Task: estimate the HSE06 hybrid DFT result for KCr2F7 in Cmmm, #65 (in the KTi2F7 lattice).
Answer: magnetization M 0.60 μ_B/atom